Calculated properties

Task: estimate the r2SCAN meta-GGA result for In_Ir in L12 NbIr₃ (substituted fraction x = 1/24).
Answer: substitutional energy 1.58 eV

Task: estimate the DFT (PBEsol) result for a (1 1 0) slab of MgZr₃Ti₂ (P4/mmm, #123) (6.4 Å thick film).
Answer: surface energy 1.64 J/m²

Q: What does r2SCAN meta-GGA give for a (0 0 1) slab of ScPd₄Au₅ (P1̄, #2) (12.1 Å thick film)?
A: The near-Fermi-level density of states (DOS, window half-width ≈ 0.2 eV) is 0.327 states/eV per atom.

Q: What does HISS give for Pt_Pb in beta-lead dioxide (P4₂/mnm, #136) (substituted fraction x = 1/8) (remark: doubtful: the cell isn't fully relaxed)?
A: The computed largest spacing between adjacent energy levels near the Fermi level is 1.456 eV and the computed energy of the lowest unoccupied state relative to the highest occupied state is 1.456 eV.
As measured, undoped PbO2 (β, P42/mnm) has an optical gap of 1.7 eV.

Task: estimate the r2SCAN meta-GGA result for FeRuGa (Pm, #6).
Answer: net spin moment 1.29 μ_B/atom

Q: What does r2SCAN meta-GGA give for a (1 0 0) slab of LaBiO₃ (Pnma, #62) (9.7 Å thick film)?
A: The computed bandgap energy is 2.70 eV.

Q: What does DFT (PBEsol) give for a (100)-oriented film of CuGa₂AsTe₂ (≈10-Å-thick layer with the outermost As substituted by P, indices in the ordered crystal's lattice basis)?
A: The E_vac − E_VBM is 4.19 eV.

Q: What does DFT (PBEsol) give for Co_Yb× in C15 YbCo₂ (24-atom simulation cell, Co-rich chemical potentials) (remark: doubtful)?
A: The defect formation energy is 1.04 eV.

Task: estimate the r2SCAN meta-GGA result for Hᵢ× in Sr₂Ga₃ (Cmcm, #63) (50-atom simulation cell, Sr-rich chemical potentials).
Answer: defect formation energy -0.27 eV

Task: estimate the DFT (PBEsol) result for Nb_V in Ti₇V₃Si₆ (P6̄2m, #189) (substituted fraction x = 1/6).
Answer: near-Fermi-level density of states (DOS, window half-width ≈ 0.4 eV) 0.861 states/eV per atom, near-EF spin polarization 2.76 % and maximum atom-resolved spin moment 0.371 Bohr magnetons

Q: What does r2SCAN meta-GGA give for a neutral Cd vacancy (site 6 of 6) in Cd3ZnS4 (Pm) (32-atom cell) (remark: doubtful: the cells may be in different spin or electronic states, so their differences needn't come from the stated change)?
A: The average outward breathing displacement of the defect's nearest neighbours is -0.129 Å and the max. displacement of host atoms is 0.190 Å.

Task: estimate the r2SCAN meta-GGA result for the (010) surface of HfZr2N (Immm) (4.4 Å film).
Answer: average nearest-neighbour interatomic distance 2.253 Å, slab thickness between the outermost nuclei 2.528 Å and closest atom–atom distance 2.237 Å